| crystal | space group | functional | surface energy [J m⁻²] |
|---|---|---|---|
| (01-12) TaVC surface | P3m1 | r2SCAN meta-GGA | 2.92 |